Simulation summary

compound	space group	case	functional	remark	result
α-cristobalite SiO2(101) with 4.9 single silanols per nm²	-	surface O atom (bonded to H and Si, and to Zr of the adsorbate; level with the adsorbate-free surface's top heavy atom) beside the adsorbed product of the step O-Zr(NEtMe)3* + H2O → O-Zr(NEtMe)2(OH)* + HNEtMe (earlier: Zr(NEtMe)4 binds at O-H and loses NEtMe as HNEtMe), coverage 0.61 per nm²	r2SCAN on r2SCAN+rVV10 geometries	the product may have lower forms	ground-state QTAIM charge of O -1.48 e; final-state Bader charge of O, including the core-hole charge -0.90 e
a-Al₂O₃ functionalized with OH at 7.2 groups/nm²	-	O atom (bonded to C and Hf, and to Al of the surface; O-C 1.42 Å, O-Hf 2.33 Å, O-surface Al 1.85 Å) of intact adsorbed Hf(OMe)4, at a coverage of 0.90/nm²	r2SCAN on r2SCAN+rVV10 geometries	one small patch, and a learned potential made the glass; the surface is metastable, as it has a lower form; partly dissociated, with a bond stretched by over 18%; a bond of the surface opens	ground-state QTAIM charge of O -1.35 e; final-state Bader charge of O, including the core-hole charge -0.78 e; extra electrons in the adsorbate's Bader volumes with the core hole relative to the ground state (overestimate of charge transfer) 0.15
monoclinic hafnium oxide	P2₁/c	phosphorus substituting for hafnium, in the q = -1 charge state	DFT-r2SCAN	-	Bader partial charge q on one oxygen atom lying 1.6 Å from the defect center -1.46 e; 2-atom average of the O net atomic charge (Bader) at 1.7 Å from the defect center -1.44 e; Bader partial charge q on one oxygen atom lying 2.7 Å from the defect center -1.30 e; 3-atom average of the O net atomic charge (Bader) at 2.8 Å from the defect center -1.29 e; Bader partial charge q on one hafnium atom lying 3.0 Å from the defect center 2.63 e; Bader partial charge q on one oxygen atom lying 3.3 Å from the defect center -1.35 e